[r2SCAN+rVV10] amorphous MoO3 with 4.1 OH per nm² (a model of molybdenum's native oxide), carrying the product of O-H* + Ru(C6H6)(chd) → O-Ru(C6H6)(chd·H)*, reaction Ru(C6H6)(chd·H)* + H2 → RuH(C6H6)* + chd·H2, in-plane cell area 1.46 nm² (remark: one patch of a glass that a learned potential made; the precursor's own reaction is doubtful): d_Ru-H (new bond, product state) = 1.54 angstrom
[r2SCAN+rVV10] amorphous SiO2 with 4.1 OH per nm², carrying the product of O-H* + Ru(acac)2(CO)2 → O-Ru(acac)(CO)2* + Hacac, reaction Ru(acac)(CO)2* + H2 → RuH(CO)2* + Hacac, in-plane cell area 1.45 nm² (remark: one patch of a glass that a learned potential made; the precursor's own reaction is doubtful; the slab has a lower form): d_Ru-H (new bond, product state) = 1.55 angstrom
[r2SCAN+rVV10] amorphous TiO2 with 4.1 OH per nm², carrying the product of O-H* + Ru(chd)(CO)3 → O-Ru(CO)3(chd·H)*, reaction Ru(CO)3(chd·H)* + H2 → Ru(CO)2(chd·H)(H2)* + CO, in-plane cell area 1.46 nm² (remark: one patch of a glass that a learned potential made): d_Ru-H (new bond, product state) = 1.81 angstrom